Calculated properties

Crystal & Space group & Case & Functional & Remark & Result \\
\hline
elementary step NH$_{2}$* → NH* + H* on the Ni-terminated (100) surface of δ-Ni$_{2}$Si (axes b < a < c) & - & - & harmonic transition-state theory on optB88-vdW//rev-vdW-DF2 & the same calculation in rev-vdW-DF2 missed its lab check on barriers & log10(k$_{1}$/s⁻¹), forward step, T = 200 °C -2.0; log10(k$_{1}$/s⁻¹), forward step, T = 300 °C 0.7; log10(k$_{1}$/s⁻¹), forward step, T = 400 °C 2.5; log10 of the reverse reaction rate per site in s⁻¹ at unit coverages and 300 °C 4.9 \\
one Al atom on defective free-standing monolayer 1H-MoS$_{2}$ (a single V_S in the upper face) under 2% biaxial tension & - & where it lands from above, in a periodic sheet of 80 atoms & r2SCAN+rVV10 & - & ε$_{HOMO}$ relative to E$_{vac}$ on the atom's side -5.90 eV; bottom empty electronic level, measured from the vacuum level on the side where the atom sits -5.08 eV \\
($\bar{1}$11) twin boundary in m-HfO$_{2}$ & - & - & r2SCAN meta-GGA & from thin grains and few k-points, so it can be tenths of an eV off; the two grains' band edges are offset, which narrows the gap & topmost occupied level with respect to the bulk VBM -0.01 eV; lowest unoccupied state energy referenced to the bulk conduction-band minimum 0.11 eV \\
Hf(NEtMe)4 adsorbed on amorphous InGaZnO4 with 6.9 OH per nm² & - & coverage 0.43 per nm², reacted: HfC12H33N4 (with H from the surface, on Ga and O) & RPBE-D3//r2SCAN+rVV10 & not checked against measurements; one small patch, and a learned potential made the glass; the surface is metastable, as it has a lower form; other products may be lower & energy of reactive adsorption from the gas phase, negative for exothermic adsorption -3.47 eV \\
otherwise clean Si(001)-(2×1) surface & - & reaction SiH2* → Si* + H2(g) (elimination from an adsorbed fragment; the group's H leaves with one of its own H atoms) bridging neighbouring atoms of two dimers in one row (Si and Si), 2.36 nm² cell & r2SCAN+rVV10 & the reference surface relaxed to a lower form & ZPE contribution to the activation energy -0.12 eV; ΔZPE of reaction (to separated products) -0.15 eV \\
formation of the BH(OH)⁺/OH⁻ ion pair in electron collisions with free BH(OH)$_{2}$ molecules & - & - & CCSD(T)//ωB97X-D3(BJ) & not checked against measurements & minimum energy thermochemically required for the reaction at 0 K 11.54 eV \\
zincblende Si$_{0.5}$Ge$_{0.5}$ & - & H$_{\mathrm{i}}$-P$_{\mathrm{Si}}$ complex, an ordered alloy, charge +1, spin 1/2, about C3v symmetry, nucleus: Si with 4 Ge at 2.39 to 2.40 Å, 5.79 Å from the atom with the most spin, mean of 3 alike & DD-PBE0 on HSE06 geometries & this charge is never the stable one; the isotropic part lacks core polarization & Fermi-contact hyperfine coupling a for silicon-29 -23.2 MHz; ²⁹Si anisotropic hyperfine parameter b (with A∥ = a + 2b) -2.25 MHz \\
reaction Al(CH2CHCH2)(N(CH3)2)2* → Al(CH2CHCH2)(N(CH3)2)* + N(CH3)2* on Al/Co-terminated CoAl(110) & - & - & harmonic transition-state theory on r2SCAN+rVV10//rev-vdW-DF2 & the same calculation in rev-vdW-DF2 missed its lab check on barriers; the program warned about an electronic state; the slab's lower magnetic state isn't used & log10(k$_{1}$/s⁻¹), forward step, T = 200 °C 11.0; log10(k$_{1}$/s⁻¹), forward step, T = 300 °C 11.6; log10(k$_{1}$/s⁻¹), forward step, T = 400 °C 12.0 \\
NH$_{2}$/NH-terminated amorphous Si$_{3}$N$_{4}$ (4.3 NH$_{2}$/nm², 4.3 NH/nm²) & - & (1-ethyl-1,4-cyclohexadiene)(ethylbenzene)ruthenium adsorbed, 1.16 nm² cell & transition-state theory on ωB97M-V//r2SCAN+rVV10 & not checked against measurements; crowded by its periodic images; one patch of a glass that a learned potential made; the slab has a lower form & molecular desorption activation energy from the local Arrhenius slope at 250 °C 1.02 eV; log10 of the molecular desorption rate constant in s⁻¹ at 150 °C 5.9; log10 of the molecular desorption rate constant in s⁻¹ at 250 °C 8.3; log10 of the molecular desorption rate constant in s⁻¹ at 350 °C 9.9; log10 of the molecular desorption rate constant in s⁻¹ at 450 °C 11.0 \\
MnP-type NiSi(010) with 4.4 Cl atoms per nm², deposited at random and annealed & - & mean of 2 samples, 114 Å² surface cell & r2SCAN meta-GGA & - & mean Si-Cl nearest-neighbour distance for bonds between added atoms and the substrate 2.10 Å \\
AlN(10$\bar{1}$0) surface with each top-layer Al capped by one NH$_{2}$ and each top-layer N by one H & - & band of the wag of NH2 bonded to Al and Hf (mixed with the twist of NH2 bonded to Al and Hf; one mode per cell) at the reacting site after the step N-H* + HfCl4 → N-HfCl3* + HCl, 0.9 nm² cell & HSE06-D3(BJ) & the product may have lower forms & ω$_{harm}$ 895 cm-1 \\
Mo3Al & Pm-3n & randomly placed Mo atoms on Al sites, 3.1 per 100 lattice sites, or 12% of the Al sites & DFT (PBEsol) & - & typical d$_{NN}$(Al–Al) 4.24 Å; typical distance d(Al–Mo) to the closest Mo atom 2.74 Å; typical d$_{NN}$(Mo–Mo) 2.46 Å \\
Si$_{3}$Ge (P-4m2) with a substitutional Ga concentration of 3.8×10²⁰/cm³ (1.04% of Si lattice sites) & - & ordered alloy, periodic array of neutral dopants, site beside 2 Si and 2 Ge, at the undoped r2SCAN lattice, site symmetry mm2, no spin-orbit coupling & TASK on r2SCAN geometries & not checked against measurements; another form is close in energy, and other methods may prefer it & E$_{V}$(doped) − E$_{V}$(undoped) with the host cores aligned 0.082 eV; retained spectral weight at the valence band maximum (VBM) 95 %; Ga contribution to the valence band maximum 2.9 %; change in CBM energy due to doping, with the host atom cores as reference 0.032 eV; unfolded spectral weight of the conduction band minimum 99 %; Ga character of the CBM 0.5 % \\
atomic molybdenum on the Mo(110) surface precovered with oxygen at 10.7 atoms/nm² & - & 1.12 nm² cell & rev-vdW-DF2 & the layer has a lower arrangement that the search missed & d$_{min}$(Mo_ads-Mo_surf) 2.33 Å \\
reaction Al(N(CH3)2)* + H* → Al* + HN(CH3)2* on Al-terminated γ-TiAl(110) & - & - & r2SCAN+rVV10//rev-vdW-DF2 & this method puts whole depositions too far uphill; the slab's lower magnetic state isn't used & Δ$_{r}$E for separately adsorbed species 0.89 eV \\
YCBr & C2/m & r2SCAN structure, axes b < a < c & r2SCAN + Boltzmann transport with a constant mean free path & not checked against measurements; without dispersion, so weakly bound layers or chains may lie too far apart & transverse ordinary magnetoresistance Δρ/ρ$_{0}$ (three-axis mean, B × mean free path = 100 T·nm) 0.76 %; transverse ordinary magnetoresistance Δρ/ρ$_{0}$ (three-axis mean, B × mean free path = 1000 T·nm) 39 %; longitudinal orbital magnetoresistance Δρ/ρ at Bℓ = 100 T nm, averaged over three axes 0.49 %; longitudinal orbital magnetoresistance Δρ/ρ at Bℓ = 1000 T nm, averaged over three axes 19 % \\